Q: What does r2SCAN+rVV10 give for the etch step *OH + *OH → *O + H2O(g) (H2O forming from OH and a neighbouring OH; once the site has reacted with 2 HCl) on pristine (110) facet of rutile-phase SnO2 (1.29 nm² supercell) (remark: sensitive to the slab's thickness; charges from the smooth valence density)?
A: The Bader charge of the reacting H atom at the transition state is 0.63 e.

Task: estimate the r2SCAN+rVV10 result for the reaction O-H* + Ti(NMe2)4 → O-Ti(NMe2)3* + HNMe2 (first ligand exchange) on AlN(10-10) surface terminated by one OH per top-layer Al and one H per top-layer N (surface cell area 0.93 nm²).
Answer: Bader charge of the reacting H atom at the transition state 0.57 e, Bader charge of the reacting Ti atom at the transition state 2.10 e and Bader charge of the reacting N atom at the transition state -1.19 e